{"formula": "tetragonal Ge1 Pt6 Ta1", "sg": "P4/mmm", "xc": "TM", "ΔHf [eV atom⁻¹]": -0.46}
{"formula": "hexagonal N2 Pb1 Si1 Ti4", "sg": "P-6m2", "xc": "DFT-r2SCAN", "ΔHf [eV atom⁻¹]": -1.14}
{"formula": "orthorhombic Hf1 Ni1 Si2", "sg": "Cmcm", "xc": "optB86b-vdW", "remark": "doubtful: it includes the strain energy of another functional's geometry", "ΔHf [eV atom⁻¹]": -0.65}
{"formula": "monoclinic Pb2 S4 Sn1 Zn1", "sg": "Pm", "xc": "PET-OMat-S (machine-learned potential)", "ΔHf [eV atom⁻¹]": -0.49}
{"formula": "orthorhombic Al2 N1 P1", "sg": "Amm2", "xc": "DFT (LDA)", "remark": "doubtful: it relaxed to a cell whose proportions differ from the given one's by over 8%", "ΔHf [eV atom⁻¹]": -0.56}
{"formula": "monoclinic Al1 As2 In4 N3", "sg": "Cm", "xc": "r2SCAN+SOC", "remark": "doubtful: it includes the strain energy of another functional's geometry", "ΔHf [eV atom⁻¹]": -0.24}
{"formula": "orthorhombic Al5 As3 Se3", "sg": "Pmm2", "xc": "DFT-PBEsol", "ΔHf [eV atom⁻¹]": -0.59}
{"formula": "tetragonal ordered CdS0.25Se0.5Te0.25", "sg": "I-42m", "xc": "SCAN+rVV10", "ΔHf [eV atom⁻¹]": -0.63}